Simulation summary

BiAsS3 (Pnma), (010) surface, 5.7 Å film by HISS -> ionization energy 6.33 eV
LuBiO3 (R3c), (11-20) surface, 5.9 Å film by r²SCAN+D4 -> ionization energy 5.39 eV
Cs₂F₆Fe (#164), (112̄0) surface plane, film 12.2 angstroms in thickness by HSE -> ionization energy 7.77 eV
HOSeY (#11), (100) surface plane, film 10.3 angstroms in thickness by LDA -> ionization energy 5.37 eV